Simulation summary

P + Se system (two neutral atoms in free space), lowest-lying state found, measured from the free-atom dissociation limit by scalar-relativistic r2SCAN (remark: not checked against measurements) → interaction energy ΔE_int at 0.5 Å 1031.5 eV, interaction energy ΔE_int at 0.6 Å 577.0 eV, interaction energy ΔE_int at 0.7 Å 335.1 eV, interaction energy ΔE_int at 0.8 Å 207.6 eV, interaction energy ΔE_int at 0.9 Å 134.9 eV, interaction energy ΔE_int at 1 Å 89.47 eV
hexagonal Ru (P6_3/mmc, #194), Mo diffusion via vacancies, on the Ru sublattice, in a pair with one Ru vacancy by PBEsol on r2SCAN geometries (remark: not checked against measurements) → migration barrier in all three dimensions 2.40 eV, maximum saddle-point energy of the dopant-moving jumps, with the lowest dopant–vacancy pair as zero 1.64 eV, impurity–vacancy binding energy (positive if attractive) 0.02 eV
amorphous Al2O3 with a surface OH density of 7.2 nm⁻², surface Al atom (bonded to 3 O, and to 2 F of the adsorbate; 0.9 Å below the adsorbate-free surface's top heavy atom) beside reacted XeF2 (split into Xe (with no bond to the surface) and 2 × F (on Al)), adsorbate coverage of 0.90 per nm² by HSE06 ΔSCF on r2SCAN+rVV10 geometries (remark: its lab check passed, but had no case like this; one small patch, and a learned potential made the glass; the surface is metastable, as it has a lower form; other products may be lower) → Al 2p3/2 CLS relative to the substrate component 1.15 eV
Mo (Im-3m), Al-C pair (Al on Mo's site and interstitial C), 108-site supercell, 3.53 Å apart, sharing 2 host neighbours, C beside 6 Mo by PBEsol on rescaled r2SCAN geometries (remark: not checked against measurements; the interaction reaches far, so further shells and periodic images may matter) → E_b (positive if bound) 0.150 eV
adsorbed AlH(CH3)I on Al-terminated θ-CuAl2(001) by detailed balance with unit sticking on optB88-vdW//rev-vdW-DF2 (remark: the same calculation in rev-vdW-DF2 missed its lab check on binding energies) → log10 of the desorption rate constant in s⁻¹ at 200 °C -2.1, log10 of the desorption rate constant in s⁻¹ at 300 °C 1.3, log10 of the desorption rate constant in s⁻¹ at 400 °C 3.6
freestanding (100)-oriented HfO2 thin film 5 cation layers thick, cut from the ferroelectric orthorhombic Pca2_1 phase, polar along c, both faces bare by r2SCAN on r2SCAN+rVV10 geometries (remark: not checked against measurements) → surface energy per unit area (mean of both faces) 1.7 J m-2, energy above the bulk monoclinic (P21/c) polymorph 593.8 meV per cation, ΔE_bulk of the parent phase relative to the m-phase (P21/c) 61.7 meV per cation, vacuum-level difference ΔE_vac between the two sides (absolute value) 0.01 eV
the gas-phase dissociative electron attachment e⁻ + WF6(NHMe2) → WF6⁻ + HNMe2 by B2GP-PLYP-D3(BJ)//ωB97X-D3(BJ) (remark: not checked against measurements) → thermodynamic energy threshold E_thr at 0 K -2.33 eV
am-InGaZnO4, O atom (bonded to 1 In, 1 Ga and 1 Zn; 3.23 Å from the defect) at an O vacancy (charge +2; the missing O was bonded to 3 In; nearest metals In at 2.1 Å, In at 2.2 Å, In at 2.2 Å, Zn at 3.0 Å and In at 3.2 Å) by r2SCAN (remark: not checked against measurements; a learned potential made the glass; without the cell's charged background, about 0.2 eV higher per unit of positive charge; with the core hole its sign may differ) → initial-state chemical shift of the O 1s binding energy from its mean in the defect-free film 0.12 eV, initial-state O 1s core-level binding energy shift relative to the same atom in the defect-free structure 0.12 eV
Al1 N1, C-H pair (C_N–H_i), charge-state-specific ground-state geometry by DD-r2SCAN (remark: not checked against measurements) → relaxation volume ΔV_rel of the 0 charge state 4.8 Å3, biaxial strain coefficient of the formation energy, (001) plane, tensile strain positive, charge state q = 0 -81 meV/%, minimum ∂E_form/∂ε over orientations, uniaxial tension along [100] with lateral relaxation, charge state 0 -59 meV/%, rate of change of the formation energy with uniaxial-stress tensile strain along [100], q = 0, highest value over orientations -14 meV/%
substrate-free film of 14 cation layers cut parallel to (11-20) from a wurtzite-type ZnO crystal (P63mc), bare surfaces by r2SCAN on r2SCAN+rVV10 geometries (remark: not checked against measurements) → surface energy per unit area (mean of both faces) 1.2 J m-2, excess energy over wurtzite bulk (P63mc) 151.2 meV per cation, vacuum-level difference ΔE_vac between the two sides (absolute value) 0.02 eV
zinc-blende GeSi, Zn in an interstitial position, ordered structure, neutral charge state, defect concentration 1×10²⁰ cm⁻³ by HSE06 (partly with r2SCAN force constants) + T-matrix and Boltzmann transport (remark: the same calculation in r2SCAN missed its lab check; from a small supercell, whose images affect the defect strongly; the real, disordered material conducts heat much less well) → average inverse phonon lifetime due to defects at 0.5 THz 0.018 ns⁻¹, average inverse phonon lifetime due to defects at 1 THz 0.38 ns⁻¹, average inverse phonon lifetime due to defects at 1.5 THz 3.6 ns⁻¹, average inverse phonon lifetime due to defects at 2 THz 55 ns⁻¹, average inverse phonon lifetime due to defects at 3 THz 75 ns⁻¹, average inverse phonon lifetime due to defects at 4 THz 59 ns⁻¹
cubic In2O3, In vacancy, 6-fold O-coordinated In site, mean distance 2.19 Å, total magnetic moment 3 μB for q = +2 and 2 μB for q = +1 by HISS (remark: the same atoms are lower as another defect; the spin is unsure; such values missed their lab check) → structural relaxation energy of the q = +2 state from the atomic positions of the q = +1 state 1.19 eV, electron–phonon coupling strength (Huang–Rhys factor) in charge state +2, from the geometry of charge state +1 37, effective vibrational energy ħΩ of the charge +2 state along the +2/+1 configuration coordinate 29 meV, structural relaxation energy of the q = +1 state from the atomic positions of the q = +2 state 1.26 eV, electron–phonon coupling strength (Huang–Rhys factor) in charge state +1, from the geometry of charge state +2 36, effective vibrational energy ħΩ of the charge +1 state along the +2/+1 configuration coordinate 32 meV
gas-phase electron-impact dissociative ionization e + GaCl(AsH3) → Ga(AsH3)⁺ + Cl + 2e by PBE0-D3(BJ)//ωB97X-D3(BJ) (remark: not checked against measurements) → thermodynamic energy threshold E_thr at 0 K 10.08 eV
gas-phase ion-pair formation e⁻ + AlEt2 → AlEt⁺ + C2H5⁻ + e⁻ by ωB97M-V//ωB97X-D3(BJ) (remark: not checked against measurements) → thermodynamic energy threshold E_thr at 0 K 9.21 eV
a-Si3N4 with 4.3 NH2/nm² and 4.3 NH/nm², reaction [C11H19O2]* + MoO2Cl2 → Cl* + [C11H19O2]MoO2Cl at a full inhibitor layer of 2,2,6,6-tetramethyl-3,5-heptanedione (enol) (bound by Hthd + NH2* → C11H19O2* + NH3; 1.7 per nm²), A = 1.16 nm² per cell by optB88-vdW//r2SCAN+rVV10 (remark: not checked against measurements; from a constrained structure, not a true saddle; its edge-sharing tetrahedra may be unusually reactive; one patch of a glass that a learned potential made; the slab has a lower form) → apparent barrier (transition state vs. separated reactants) 2.82 eV, activation barrier from the adsorbed state 3.34 eV
Si, substitutional O, charge q = 0, off-site relaxation of O, quasi-interstitial beside the vacant site by PBEsol (partly with r2SCAN force constants) + T-matrix (remark: not checked against measurements; from a small supercell, whose images affect the defect strongly) → resonance frequency for phonon scattering 1.8 THz
the gas-phase protolysis Rh(acac)(cod) + HCl → Rh(cod)Cl + Hacac, Hacac: acetylacetone (enol), acac: acetylacetonate, cod: 1,5-cyclooctadiene by ωB97M-V//ωB97X-D3(BJ) → Eckart transmission coefficient for the highest-energy transition state at 100 °C 1, Eckart transmission coefficient for the highest-energy transition state at 200 °C 1, Eckart transmission coefficient for the highest-energy transition state at 300 °C 1, Eckart transmission coefficient for the highest-energy transition state at 400 °C 1
one Cu atom on a free-standing trigonal-prismatic (1H) WS2 monolayer with two adjacent S top-bottom pairs missing, transition state for permeation through the layer by r2SCAN+rVV10 → atom–sheet distance, measured from the sheet's mid-plane 0.00 angstrom, Bader partial charge of copper 0.00 e, site-projected moment of Cu (Hirshfeld scheme) 0.09 μ_B, total magnetisation 1 μ_B, shortest Cu–W interatomic distance 2.27 angstrom, shortest Cu–S interatomic distance 2.44 angstrom
surface step SiHOH(ads) → OH(ads) + SiH(ads) on CsCl-structured RuSi(110) with mixed Ru/Si termination by optB88-vdW//rev-vdW-DF2 (remark: the same calculation in rev-vdW-DF2 missed its lab check) → activation energy from the adsorbed reactant 0.97 eV
K (single atom) / free-standing pristine 1L 1H-TaS2 by rev-vdW-DF2 (remark: not checked against measurements) → penetration barrier through the sheet from the landing site 8.02 eV
barium-doped HfO2 in the polar Pca2_1 phase, Ba on 3.12% of cation sites with compensating V_O on 1.56% of O sites, (111) film, 0% biaxial strain, one Hf31BaO63 SQS by r2SCAN+rVV10 → ⟨Z*⟩ of Ba 2.86 e, ⟨Z*⟩ of Hf 5.18 e, ⟨Z*⟩ of O -2.60 e
α-quartz SiO2 (P3_221, #154), Te-on-O substitution, μ_tot(q = +2) = 2 μB, μ_tot(q = +1) = 1 μB, q = +1 in a metastable atomic configuration by HSE06 (remark: such values missed their lab check) → structural relaxation energy of the q = +2 state from the atomic positions of the q = +1 state 1.17 eV, electron–phonon coupling strength (Huang–Rhys factor) in charge state +2, from the geometry of charge state +1 35, effective vibrational energy ħΩ of the charge +2 state along the +2/+1 configuration coordinate 26 meV, structural relaxation energy of the q = +1 state from the atomic positions of the q = +2 state 1.06 eV, electron–phonon coupling strength (Huang–Rhys factor) in charge state +1, from the geometry of charge state +2 35, effective vibrational energy ħΩ of the charge +1 state along the +2/+1 configuration coordinate 23 meV
cubic As1 Ga1 (F-43m, #216), Cr_Ga at the As core of the 90° Shockley partial dislocation, Burgers vector 1/6⟨112⟩, line along ⟨110⟩, glide plane (111), core structure: glide set, with the double-period reconstruction, one defect per 16.0 Å of line by HSE06 on r2SCAN geometries (remark: not checked against measurements) → most stable charge state at the dislocation core with the Fermi level at mid-gap -1 e, stable q (bulk site, E_F − E_V = E_g/2) -1 e, Fermi level above the bulk VBM at which the defect in the bulk changes between charge states +1 and 0 0.09 eV, Fermi level above the bulk VBM at which the defect in the bulk changes between charge states 0 and -1 0.62 eV
clean GaN (11-20) facet, reaction Zn (adatom) + Ga (top layer) → Zn (top layer) + Ga (adatom) (an adatom's exchange into the top layer), A = 1.14 nm² per surface cell by ωB97M-V//r2SCAN+rVV10 (remark: not checked against measurements) → ΔE_rxn 0.21 eV, ΔE_r to the product at the lowest-energy site found 0.24 eV